{"compound": "Cr5O9", "space_group": "P-1", "method": "r²SCAN+U", "mean Bader charge (Cr) [e]": 2.00, "mean Bader charge (O) [e]": -1.11}
{"compound": "trigonal IrPuSrO6", "space_group": "P-31c, trigonal", "method": "r²SCAN+U", "mean Bader charge (Sr) [e]": 1.70, "mean Bader charge (Pu) [e]": 2.56, "mean Bader charge (Ir) [e]": 2.06, "mean Bader charge (O) [e]": -1.05}
{"compound": "tetragonal Mo3V5", "space_group": "P4/mmm, tetragonal", "method": "r2SCAN meta-GGA", "mean Bader charge (V) [e]": 0.45, "mean Bader charge (Mo) [e]": -0.76}
{"compound": "orthorhombic AuPdFe", "space_group": "Cmcm, orthorhombic", "method": "r2SCAN meta-GGA", "mean Bader charge (Fe) [e]": 0.70, "mean Bader charge (Pd) [e]": -0.36, "mean Bader charge (Au) [e]": -0.34}
{"compound": "orthorhombic SnVTi6", "space_group": "Amm2, orthorhombic", "method": "r2SCAN meta-GGA", "mean Bader charge (Ti) [e]": 0.46, "mean Bader charge (V) [e]": -0.97, "mean Bader charge (Sn) [e]": -1.80}
{"compound": "cubic Al4Cu4Ba3", "space_group": "I-43m, cubic", "method": "r2SCAN meta-GGA", "mean Bader charge (Ba) [e]": 1.12, "mean Bader charge (Cu) [e]": -1.47, "mean Bader charge (Al) [e]": 0.62}
{"compound": "rhombohedral AgNO3 (lunar caustic)", "space_group": "R-3c, rhombohedral", "method": "r2SCAN meta-GGA", "mean Bader charge (Ag) [e]": 0.82, "mean Bader charge (N) [e]": 0.89, "mean Bader charge (O) [e]": -0.57}
{"compound": "tetragonal ZnCu3", "space_group": "I4/mmm, tetragonal", "method": "r2SCAN meta-GGA", "mean Bader charge (Cu) [e]": -0.08, "mean Bader charge (Zn) [e]": 0.23}
{"compound": "monoclinic C5H4N2O7U", "space_group": "P2_1/c, monoclinic", "method": "r²SCAN+rVV10", "mean Bader charge (U) [e]": 3.09, "mean Bader charge (C) [e]": 0.89, "mean Bader charge (O) [e]": -1.15, "mean Bader charge (N) [e]": -0.76, "mean Bader charge (H) [e]": 0.50}
{"compound": "tetragonal Ba5Ge3", "space_group": "P4/ncc, tetragonal", "method": "r2SCAN meta-GGA", "mean Bader charge (Ba) [e]": 1.09, "mean Bader charge (Ge) [e]": -1.81}
{"compound": "Ba2AuZrTe5", "space_group": "Cmc21", "method": "r²SCAN+rVV10", "mean Bader charge (Ba) [e]": 1.38, "mean Bader charge (Au) [e]": -0.42, "mean Bader charge (Zr) [e]": 1.81, "mean Bader charge (Te) [e]": -0.83}
{"compound": "hexagonal Bi2Sn6Ru", "space_group": "P-62m, hexagonal", "method": "r²SCAN+rVV10", "mean Bader charge (Ru) [e]": -0.88, "mean Bader charge (Sn) [e]": 0.16, "mean Bader charge (Bi) [e]": -0.03}
{"compound": "rhombohedral Cu2Pt2Ge", "space_group": "R-3m, rhombohedral", "method": "r2SCAN meta-GGA", "mean Bader charge (Pt) [e]": -0.58, "mean Bader charge (Cu) [e]": 0.24, "mean Bader charge (Ge) [e]": 0.69}
{"compound": "Cs2LiCmCl6", "space_group": "Fm-3m", "method": "r²SCAN+rVV10", "mean Bader charge (Cs) [e]": 0.88, "mean Bader charge (Li) [e]": 0.92, "mean Bader charge (Cm) [e]": 2.03, "mean Bader charge (Cl) [e]": -0.78}
{"compound": "orthorhombic Pd4Mg3Sr2", "space_group": "Cmce, orthorhombic", "method": "r2SCAN meta-GGA", "mean Bader charge (Sr) [e]": 1.29, "mean Bader charge (Mg) [e]": 1.43, "mean Bader charge (Pd) [e]": -1.72}
{"compound": "tetragonal Ga2Ir3Ti", "space_group": "P4/mmm, tetragonal", "method": "r2SCAN meta-GGA", "mean Bader charge (Ti) [e]": 1.58, "mean Bader charge (Ir) [e]": -1.10, "mean Bader charge (Ga) [e]": 0.85}